First-principles data

1. low-density a-InGaZnO<sub>4</sub> model with ρ = 5.24 g·cm⁻³, Ga atom (neighbours O at 1.79, 1.82 and 1.82 Å; nearest metal Ga at 3.27 Å; 1.83 Å from the defect) at an O vacancy (charge +1; the missing O was bonded to 2 Ga and 1 Zn; nearest metals Ga at 1.7 Å, Ga at 1.8 Å, Zn at 3.3 Å, Ga at 3.9 Å and In at 3.9 Å): LAK on r²SCAN geometries (remark: a learned potential made the glass; this form is never the stable one in HSE06) integrated s spin density within the atom's PAW sphere 0.015 electrons, p-orbital spin population in the atom's PAW sphere 0.029 electrons, spin-up minus spin-down d occupation in the atom's PAW sphere 0.011 electrons